First-principles data

Zn<sub>3</sub>PtSr<sub>2</sub>Ge<sub>4</sub> (space group P-4m2) by DFT-r2SCAN => V/N 20.1 Å³/atom
RuNiMg<sub>2</sub>Sb<sub>2</sub> (space group Ibam) by DFT-r2SCAN => maximum ρλ over the transport axes 26.2 ×10⁻¹⁶ Ω m²
Zr<sub>2</sub>ZnCaN<sub>4</sub> (space group Cmcm) by DFT-r2SCAN => electron effective mass along a 0.33 m_0, effective electron mass in the b direction 0.87 m_0, electron effective mass along the c axis 2.0 m_0
Al<sub>2</sub>Au<sub>2</sub>Ni<sub>3</sub> (space group R-3m) by DFT-r2SCAN => CIE L* 79, CIELAB a* 0.00, color parameter b* 13, chroma C* 13
MnCuS<sub>2</sub> (space group P-4m2) by DFT-r2SCAN => maximum ρλ over the transport axes 26.1 ×10⁻¹⁶ Ω m², transport spin polarization P<sub>t</sub> 100 %
In<sub>6</sub>CaTe<sub>10</sub> (space group C2) by r2SCAN+rVV10 shifted to the HSE06 gap => real part of the refractive index at 589 nm with the electric field 41° off the a axis 3.23, RI at 589 nm (along b) 3.37, n(589 nm) at 41° from c 3.39
Ni<sub>5</sub>ScSi<sub>2</sub> (space group Immm) by DFT-r2SCAN => mean net atomic charge of Sc from Bader analysis 1.64 e, mean net atomic charge of Ni from Bader analysis -0.43 e, mean net atomic charge of Si from Bader analysis 0.25 e
TiIrPdGa (space group I-4m2) by DFT-r2SCAN => Ti 3d projected DOS at the Fermi level (states/eV per Ti atom) 0.27, Ir 5d projected DOS at the Fermi level (states/eV per Ir atom) 0.092, Pd 4d projected DOS at the Fermi level (states/eV per Pd atom) 0.10, Ga 4s projected DOS at the Fermi level (states/eV per Ga atom) 0.003, Ga 4p projected DOS at the Fermi level (states/eV per Ga atom) 0.072
C<sub>14</sub>H<sub>8</sub>N<sub>2</sub>O<sub>9</sub>Ru<sub>3</sub> (space group P-1), 99Ru Mössbauer spectrum by r2SCAN+rVV10 => site-averaged isomer shift δ<sub>IS</sub> (rel. to Ru metal) -0.07 mm/s
ordered Mg<sub>0.5</sub>Zn<sub>0.5</sub>Te (space group P-4m2) by r2SCAN+rVV10 => C<sub>11</sub> 73.5 GPa, C<sub>12</sub> 21.9 GPa, C<sub>13</sub> 37.1 GPa, C<sub>33</sub> 62.3 GPa, C<sub>44</sub> 22.7 GPa, C<sub>66</sub> 10.3 GPa
TlH<sub>2</sub>PO<sub>4</sub> (space group P2<sub>1</sub>/c) by DFT-r2SCAN => ΔE<sub>hull</sub> 6 meV per atom, energy of cohesion 4.35 eV/atom, density ρ 4.87 g/cm³, formation energy E<sub>f</sub> calculated with spin–orbit coupling (SOC) -1.636 eV/atom [expt.: density = 4.726 g/cm³ (monoclinic)]
Hf15In4Al (space group P4/mmm) by DFT-r2SCAN => unscreened free-electron (Drude) plasma energy 3.18 eV, minimum unscreened ħω_p over polarizations 3.03 eV, energy of the lowest plasmon mode 14.60 eV, −ε<sub>1</sub>/ε<sub>2</sub> at 633 nm 0.37, solar absorptivity of the opaque material 38 %, T<sub>lum</sub> (film thickness 10 nm) 22 %
MoLaB<sub>3</sub> (space group P2<sub>1</sub>/m) by DFT-r2SCAN => maximum ρλ over the transport axes 31.2 ×10⁻¹⁶ Ω m²
NiCoLa<sub>2</sub>C (space group P4/mmm) by DFT-r2SCAN => Re(ε) at 633 nm -3.0, imaginary part of the relative permittivity at 633 nm 21
IrNi<sub>2</sub>Fe<sub>5</sub> (space group I4/mmm), 193Ir Mössbauer spectrum by DFT-r2SCAN => Ir isomer shift relative to Ir metal 1.09 mm/s
AgCuMgY (space group F-43m) by DFT-r2SCAN => absorption cross section per unit volume of a small sphere in water from 400 to 700 nm 32 μm²/μm³, absorption cross section per unit volume of a small sphere in water from 700 to 1350 nm 4.5 μm²/μm³
NiScY<sub>2</sub> (space group Pnma) by DFT-r2SCAN => V/N 24.4 Å³/atom
CoHfB<sub>4</sub> (space group Pbam) by DFT-r2SCAN => reflectance dip wavelength 470 nm, reflectivity at the dip 38 %
PtPd<sub>6</sub>Ta (space group I4/mmm) by DFT-r2SCAN => unscreened free-electron (Drude) plasma energy 3.79 eV, minimum unscreened ħω_p over polarizations 3.44 eV, energy of the lowest plasmon mode 22.72 eV, −ε<sub>1</sub>/ε<sub>2</sub> at 633 nm 0.28, solar absorptivity of the opaque material 35 %, T<sub>lum</sub> (film thickness 10 nm) 16 %
PtUGe (space group Imm2) by DFT-r2SCAN => maximum ρλ over the transport axes 146 ×10⁻¹⁶ Ω m²
AgZn3InS5 (space group P1) by r2SCAN shifted to the HSE06 gap => theoretical energy difference ΔE (absorption onset minus band gap) 0.09 eV, direct absorption onset at α = 10 μm⁻¹ 3.72 eV, 589 nm absorption coefficient due to k-conserving transitions 0.00 per μm, ideal solar cell efficiency for a 0.5 μm thick absorber with direct absorption only 12.4 %
Li2PbBiCl8 (space group P2/m) by r2SCAN+rVV10 => heat of formation -1.43 eV/atom
CuAg<sub>2</sub>Sb (space group P4/mmm) by DFT-HSE06 => theoretical band gap in the presence of spin-orbit coupling 0.00 eV
Mo3FePtN (space group P213) by DFT-r2SCAN => mean net atomic charge of Mo from Bader analysis 0.86 e, mean net atomic charge of Fe from Bader analysis 0.32 e, mean net atomic charge of Pt from Bader analysis -1.37 e, mean net atomic charge of N from Bader analysis -1.53 e